- Be3N2 in P63/mmc: HSE06 heat of formation -1.12 eV per atom; vs measured: formation enthalpy -136.5 kcal/mol (β, hexagonal, 298 K)
- Cs4BiSbO5 in Cm: HSE06 heat of formation -1.41 eV per atom
- cubic spinel zinc germanate: vdW-DF-C09 heat of formation -1.69 eV per atom
- TlCoBiCl6 in P312: PBEsol heat of formation -0.87 eV per atom